Computed values

gaseous HfCl3(dmp) (name: trichloro(3-dimethylaminopropyl)hafnium) was studied in ωB97X-D3(BJ), where its angle C-Hf-N equals 75 °, its θ$_{min}$(Cl–Hf–Cl) equals 99 °, its maximum Cl-Hf-Cl angle equals 119 °, its smallest Cl–Hf–N bond angle equals 85 ° and its widest Cl–Hf–N angle equals 165 °.